rocksalt zirconium nitride(110) surface, film 9.7 angstroms in thickness by DFT (PBEsol) -> work function Φ 2.71 eV [experiment: ZrN (Fm-3m): work function = 3.9 eV]
Ba2Pt3Zn6 [P-62m], (10-10) surface, 6.8 Å film by DFT (PBEsol) -> work function Φ 2.84 eV
Mg2Ru2Sn, (100) film, about 10 Å thick (on the ordered crystal's own axes), with Cd for the outermost Mg by DFT-LDA (remark: doubtful) -> work function Φ 4.46 eV
tetragonal Bi1 Se1 Y1(100) surface [P4/nmm], film 6.3 angstroms in thickness by DFT (PBEsol) -> work function Φ 4.48 eV
Fe4Co4PtNi [Amm2], (010) surface, 3.6 Å film by BLYP -> work function Φ 3.96 eV
tetragonal Co3 Pt5(110) surface [P4/mmm], film 7.6 angstroms in thickness by HSE06 hybrid DFT -> work function Φ 4.95 eV
Fe10 Si1, (100) slab, thickness t ≈ 10 Å by BLYP -> work function Φ 3.81 eV
tetragonal Cu2 Si2 Sr1(100) surface [I4/mmm], film 6.2 angstroms in thickness by r2SCAN+D3(BJ)-ATM+SOC -> work function Φ 3.86 eV
Pt2Ni3Al5 [P4/mmm], (101) surface, 11.6 Å film by BEEF-vdW -> work function Φ 4.53 eV
tetragonal Nb1 Ti1(110) surface [P4/mmm], film 14.5 angstroms in thickness by SOGGA -> work function Φ 4.73 eV
Ti3FeRh2 [P4/mmm], (110) surface, 4.1 Å film by rMS-RPBEl -> work function Φ 4.08 eV
rhombohedral Ga2 Se1 Y2(11$\bar{2}$0) surface [R$\bar{3}$m], film 8.2 angstroms in thickness by r2SCAN meta-GGA -> work function Φ 3.71 eV
La3Ta2N6 [I4/mmm], (101) surface, 11.9 Å film by DFT (PBEsol) -> work function Φ 2.69 eV
Mg2B [C2/m], (010) surface, 9.4 Å film by r2SCAN meta-GGA -> work function Φ 3.80 eV
tetragonal Co3 Mn1(100) surface [I4/mmm], film 3.5 angstroms in thickness by DFT (PBEsol) -> work function Φ 4.37 eV
tetragonal Al4 Ti2 Y1(100) surface [I4/mmm], film 10.3 angstroms in thickness by rMS-RPBEl -> work function Φ 4.27 eV
trigonal Al5 Ni1 Pt3(11$\bar{2}$0) surface [P3m1], film 6.2 angstroms in thickness by DFT (PBEsol) -> work function Φ 4.63 eV
tetragonal Ir1 Y5 Zn4(110) surface [P4/mmm], film 4.9 angstroms in thickness by DFT (PBEsol) -> work function Φ 3.25 eV
tetragonal Pt1 Ta5 W4(110) surface [P4/mmm], film 9.1 angstroms in thickness by r2SCAN+SOC -> work function Φ 4.78 eV
monoclinic Co1 Mn1 Ni2 Pt2(001) surface [P2/m], film 12.7 angstroms in thickness by DFT (PBEsol) -> work function Φ 5.12 eV
orthorhombic Ga2 Rh2 Sr1(010) surface [Fddd], film 10.5 angstroms in thickness by vdW-DF-cx -> work function Φ 3.59 eV
ordered In$_{0.25}$Ga$_{0.75}$Se, substitutional silicon on the gallium site (site 1 of 3) in a sheet, Si doping level: 16.7% by SCAN+rVV10 (remark: doubtful) -> work function Φ 3.96 eV
tetragonal C5 Ta4 Zr1(110) surface [I4/mmm], film 9.0 angstroms in thickness by DFT (PBEsol) -> work function Φ 3.48 eV [experiment: Ta0.8Zr0.2C (alloy): work function = 4.01 eV (polycrystal, 1800 K, effective work function for A = 120 A/cm2/K2, vacuum hot-pressed, thermionic emission)]
MoPtNi2 [I-4m2], (100) surface, 3.6 Å film by r2SCAN meta-GGA -> work function Φ 5.10 eV